Calculated properties

With PET-OMAD-S (machine-learned potential), we obtain for tetragonal AlBAs₂ (No. 115) (+2% (001) biaxial strain, out-of-plane dimension fixed) a strain energy Es of 8.649 meV/atom and a direction-averaged in-plane stress σip (positive for tension) of 3.679 GPa. Calculations on HfPtSi (F-43m) (-1.5% biaxial strain in the (111) plane) with SevenNet-l3i5 (machine-learned potential) yield a strain energy Es of 4.541 meV/atom and a direction-averaged in-plane stress σip (positive for tension) of -2.557 GPa. With WC, we obtain for trigonal GaAlBAs₃ (No. 156) (under biaxial strain of +1% in the (11-20) plane) a strain energy Es of 2.189 meV/atom and a direction-averaged in-plane stress σip (positive for tension) of 1.817 GPa. With WC, we obtain for antifluorite magnesium silicide (under uniaxial strain of +1.5% in the [001] direction) a strain energy Es of 1.718 meV/atom and a uniaxial normal stress (compression negative) of 1.689 GPa.